Simulation summary

r²SCAN gives Sc3GeS2(103) [Immm, #71] a γ_surf of 0.7 J/m^2.

r2SCAN+U predicts that CsLi3Ni10Te2O18 [C2/m] has a K0 of 87 GPa.

HSE06 gives Zn3Te4 [C2/c] a calculated minimum direct energy gap of 2.18 eV.

the study of a defect (r2SCAN, against HSE06's band edges, with one trapped carrier's self-interaction removed) gives a H interstitial in TiGa2Li2GeO8 [P212121, #19] an energy of formation of the defect with the Fermi energy at the gap centre, in the growth limit that favours it of 0.23 eV.

r²SCAN gives a He interstitial in BiEuSr2O6 [P21/c, #14] a ΔM_tot of the cell on adding one He atom of 0.00 Bohr magnetons.

r²SCAN gives ZrCuCsS3(010) [Cmcm, #63] a γ_surf of 0.3 J/m^2.

r²SCAN gives titanium aluminide [R-3m, #166] (remark: the magnetic order is undecided) a largest local moment of 0.41 Bohr magnetons, a saturation magnetization of 0.00 T, a modulus of the electron spin polarization P(EF) of 0.00 % and a lowest energy among non-FM spin configurations, referenced to FM of -1 meV per magnetic atom.

HSE06 gives Zn3Hg8MgS12 [Fmm2, #42] a calculated band-gap energy of 1.2 eV.

r²SCAN gives Ga4Ni12B [P4/mmm, #123] (nonmagnetic calculation) a mean atomic volume of 11 Å3/atom.

r2SCAN+rVV10 gives In3Pd4Cs2Ge2 [P-3m1, #164] (nonmagnetic calculation) a formation energy per atom of -0.4 eV atom⁻¹.

r²SCAN gives Os4HfY [P63mc, #186] (nonmagnetic calculation) a calculated band-gap energy of 0.0 eV.

a learned potential, on a structure that the potential relaxed and DFT didn't predicts that PtMo4TiHf2B8 [Pmmm, #47] has a MLIP-relaxed volume (no DFT relaxation) of 10.80 Å3/atom, a ΔEf with both energy and relaxation from an ML potential instead of DFT of -0.724 eV atom⁻¹ and a machine-learned force field energy above the hull of competing phases (MLFF-optimised geometry, not optimised by DFT) of 66 meV/atom.

r²SCAN predicts that GaPt2Er [P63/mmc, #194] has a mean atomic volume of 18 Å3/atom.

r2SCAN+rVV10 predicts that cesium aluminate [Fd-3m, #227] has a weighted surface energy of the Wulff shape of 1.21 J/m^2, a surface area fraction of the dominant form on the equilibrium crystal shape of 54 %, a degree of flatness of the equilibrium particle shape of 1, an elongation of the equilibrium crystal habit of 1, an equilibrium crystal shape (ECS) sphericity Ψ of 0.94 and a formation energy at a particle size of 5 nm of -2.680 eV atom⁻¹.

r²SCAN gives Bi7SnSi5O24As [P1, #1] a self-trapping energy EST of a hole of 1.01 eV and an ε_STH − ε_VBM of 2.07 eV.

r²SCAN predicts that Li6O5AsCl [F-43m, #216] has a net spin moment of 0.0 μ_B/atom.